Simulation summary

Formula	System	Functional	Remark	E_bind(H) referenced to H interstitial 5.7 Å deep in GaN, EF at valence-band maximum of GaN, positive for binding [eV]
a Ga dangling bond (backed by three N) with added H near the interface of SiO2 on GaN(1-100)	0.7 Å into the GaN from interface 2	r²SCAN	one site in one model; a lower structure may be missing; a form with H as a separate proton is probably lower; not checked against measurements	-1.32